Calculated properties

rev-vdW-DF2 run on Ir(CH₂CHCH)_ads on iridium (100) (remark: this method missed its lab check) finished: formation energy referenced to solid Ir and gas-phase CH₄ and H₂ = 2.46 eV
RPBE//rev-vdW-DF2 run on SiH₂Cl on Si-terminated MnP-type RhSi(011) (cell axes b < a < c) pre-covered with 8.8 Cl/nm², supercell area of 1.58 nm² (remark: the same calculation in rev-vdW-DF2 missed its lab check on clean surfaces; the layer rearranges into a higher form than its reference, and a lower one may exist; an adsorbed state may be short-lived) finished: formation energy taking SiH₄(g), HCl(g) and H₂(g) as reference states = 0.12 eV, ΔΔE_ads vs. clean surface (positive = weaker binding) = 1.47 eV
r2SCAN run on Ga_Al defect near the interface between amorphous Al₂O₃ and the amorphous In₃GaZn₂O₈ beneath it, 1.2 Å into the amorphous Al2O3 from interface 2, at a site bonded to 4 O, Fermi level at the VBM of amorphous In3GaZn2O8, against α-Ga and fcc Al (remark: one site in one model; not checked against measurements) finished: defect formation energy in charge state 0 = 2.89 eV
RPBE//rev-vdW-DF2 run on atomic N adsorbed on Pt(111) (remark: the same calculation in rev-vdW-DF2 missed its lab check) finished: E_f (vs. NH₃(g), H₂(g)) = 1.45 eV
rev-vdW-DF2 run on CH2CH2I adsorbed on Ru(0001) precovered with 1.9 (MeCp) per nm², 1.59 nm² cell (remark: this method missed its lab check on clean surfaces; an adsorbed state may be short-lived) finished: formation energy taking CH₄(g), HI(g) and H₂(g) as reference states = 0.76 eV
rev-vdW-DF2 run on CCHCHCC adspecies on the Si termination of Mo₅Si₃(110) (remark: this method missed its lab check) finished: E_f (vs. CH₄(g), H₂(g)) = 6.69 eV
RPBE//rev-vdW-DF2 run on Ti(N(CH3)2)3Cp adsorbed on Si-terminated C54-TiSi2(111) precovered with 4.4 I per nm², supercell area of 1.82 nm² (remark: the same calculation in rev-vdW-DF2 missed its lab check on clean surfaces) finished: formation energy E_f with respect to Ti(N(CH₃)₂)3Cp(g) = 0.71 eV
r2SCAN+rVV10//rev-vdW-DF2 run on Hf(NH3)Cp adsorbed on Hf/N-terminated HfN(100) (remark: the same calculation in rev-vdW-DF2 missed its lab check; some starts fell apart, so it may be short-lived) finished: E_f (vs. Hf(s), CH₄(g), NH₃(g), H₂(g)) = 4.86 eV